Calculated properties

Calculations on a neutral vacant Hf site in Hf2RuSi2 (P4/mbm) (supercell size: 30 atoms) with r²SCAN yield a near-Fermi-level density of states (DOS, window half-width ≈ 0.4 eV) of 0.400 states/eV per atom.

Calculations on VMnGaC (P-3m1) with PBEsol+DMFT yield a largest screened d-shell local moment in the paramagnetic phase of 1.586 μB and a maximum instantaneous local moment of a d shell of 2.393 μB.

With GFN1-xTB (tight binding), we obtain for a Nb substitutional on Zr (site 2 of 2) in Zr2WMoS8 (Pm) (substitution level 1/8) a near-Fermi-level density of states (DOS, window half-width ≈ 0.4 eV) of 0.550 states/eV per atom.

With r2SCAN+SOC, we obtain for a neutral Hf-on-Zr antisite (site 2 of 3) in ordered Hf0.25Zr0.75 (Pmm2) (supercell size: 32 atoms) a near-Fermi-level density of states (DOS, window half-width ≈ 0.4 eV) of 0.968 states/eV per atom.

With r2SCAN+D3(BJ)-ATM, we obtain for Y2CuAl3 (10-10) (P63/mmc) (4.8 Å thick film) a surface energy σ of 1.4 J m-2.

With r²SCAN, we obtain for a Fe substitutional on Ca in CaTi2O4 (Cmcm) (substitution level 1/6) (remark: doubtful: the cells may be in different spin or electronic states, so their differences needn't come from the stated change) a near-Fermi-level density of states (DOS, window half-width ≈ 0.4 eV) of 0.309 states/eV per atom.

Calculations on neutral Cu at an interstitial site in SrRhO6I (P312) (pure-element reservoirs, 27-atom supercell) with SevenNet-0+D3(BJ) (machine-learned potential) yield a formation enthalpy of 1.2 eV.

With GGA-PBEsol, we obtain for Co2AgSn4 (C2/m) a near-Fermi-level density of states (DOS, window half-width ≈ 0.4 eV) of 0.606 states/eV per atom.